First-principles data

InLaSr2Se4 (P2/m, no. 10) was studied in r2SCAN+rVV10, where its elastic constant (C46) equals 13.6 GPa.
Within DFT (r2SCAN), PaK3F7 (Cm, no. 8) is found to have a volume of 19.4 Å³/atom.
Within hybrid DFT (HSE06), Tm2H4Se (R-3m) (remark: 4f levels left out) is found to have a calculated least direct gap of 2.22 eV.
In4PdCe (Cmcm, no. 63) was studied in DFT (r2SCAN), where its states at the Fermi level equals 0.36 per eV per atom.
Within r2SCAN+rVV10, ZrGdSb (I4/mmm, no. 139) is found to have a formation energy of -0.95 eV/atom.
Within DFT (r2SCAN), ZrTi2Pd4P4 (Pm) is found to have a reflectance (450 nm) of 49 %, a reflectance (550 nm) of 50 %, a reflectance (633 nm) of 52 % and a reflectance (650 nm) of 53 %.
FeCr3Ta4 (Pmmm, no. 47) was studied in DFT (r2SCAN), where its mean interband ε2 from 800 to 2500 nm equals 32.
Within DFT (r2SCAN), Nb14TiHf (Cmmm, no. 65) is found to have a states at the Fermi level of 1.46 per eV per atom.
BiInTi4 (Cmmm, no. 65) was studied in DFT (r2SCAN), where its shear modulus equals 33.6 GPa, its Young's modulus equals 90.6 GPa, its Poisson ratio equals 0.35, its density equals 7.52 g/cm³, its hydrostatic bulk modulus equals 100 GPa and its universal anisotropy index equals 16.
MnGeO (Imm2, no. 44) was studied in DFT (r2SCAN), where its elastic constant (C44) equals 37.9 GPa, its elastic constant (C55) equals 13.3 GPa and its elastic constant (C66) equals 60.1 GPa.
NaTiBr4 (P2/m) was studied in r2SCAN+U+rVV10, where its magnetic moment equals 0.17 μB/atom.
ZnPt9Zr2 (P4/mmm, no. 123) was studied in DFT (r2SCAN) (remark: metallic, and in good metals electrons carry most of the heat), where its bulk over shear modulus equals 2.49, its longitudinal sound speed equals 4.55 km/s, its transverse sound speed equals 2.33 km/s, its mean sound speed equals 2.61 km/s, its Debye temperature equals 310 K and its minimum lattice thermal conductivity equals 0.81 W/(m K).